{"formula": "Fe3GaZn2", "sg": "P6/mmm", "xc": "LDA", "remark": "not the ground state; doubtful: it includes the strain energy of another functional's geometry", "E_f [eV/atom]": 0.2}
{"formula": "ordered GaP₀.₂₅As₀.₇₅", "sg": "R3m, no. 160", "xc": "r2SCAN", "E_f [eV/atom]": -0.5}
{"formula": "ordered InP₀.₅Sb₀.₅", "sg": "R3m, no. 160", "xc": "PBEsol", "C44 [GPa]": 21.14, "Poisson's ratio (Voigt–Reuss–Hill average)": 0.303, "empirically predicted hardness HV [GPa]": 3.521, "polycrystalline longitudinal sound velocity [km s⁻¹]": 3.939, "transverse wave speed cT in a polycrystalline solid [km s⁻¹]": 2.093, "Debye temperature (elastic) [K]": 224.5}
{"formula": "Sn₂ZnCuSb₄", "sg": "I4̄, no. 82", "case": "at p = 4.5 GPa", "xc": "PBEsol", "remark": "without LO-TO splitting", "highest optical phonon frequency at Γ [cm^-1]": 244}
{"formula": "Cd₃ZnSSe₂Te", "sg": "Cm, no. 8", "case": "+3% uniaxial strain parallel to [010]", "xc": "HSE03", "calculated direct band gap [eV]": 1.303, "energy relative to the unstrained structure [meV per atom]": 3.787, "uniaxial tensile stress (negative in compression) [GPa]": 1.436}
{"formula": "chalcopyrite GaAgSe₂", "case": "+0.8% uniaxial strain parallel to [110]", "xc": "HSE06", "lowest Γ-point phonon frequency excluding acoustic modes (imaginary reported as negative) [cm^-1]": 30.91}
{"formula": "BeO", "sg": "P4₂/mnm, no. 136", "case": "uniaxially strained by +1% along [001], zero transverse strain", "xc": "PET-MAD-S 1.6 (machine-learned potential)", "energy relative to the unstrained structure [meV per atom]": 0.985, "uniaxial tensile stress (negative in compression) [GPa]": 4.489}
{"formula": "Cu₅AgAl₂", "sg": "P4/mmm, no. 123", "xc": "HSE06", "calculated Eg [eV]": 0.0}